{"compound": "(001) Pt2Cu surface", "space_group": "Cmcm, orthorhombic", "system": "9.7-Å-thick slab", "method": "r²SCAN", "work function [eV]": 5.41}
{"compound": "WMoSSe3", "space_group": "P2/m, monoclinic", "system": "freestanding sheet, 1-layer slab", "method": "HSE06+D3", "calculated smallest direct gap [eV]": 2.076}
{"compound": "Rh2Pt", "space_group": "I4/mmm, tetragonal", "method": "r²SCAN", "density of states within about 0.4 eV of the Fermi level [states/eV per atom]": 1.478}
{"compound": "galena (PbS)", "space_group": "Fm-3m", "system": "Se substituting for S, 6.25% Se", "method": "r²SCAN", "calculated widest gap near the Fermi level [eV]": 0.679, "calculated gap between filled and empty levels [eV]": 0.679, "experimental value": "undoped PbS (Fm-3m): band gap = 0.41 eV (direct)"}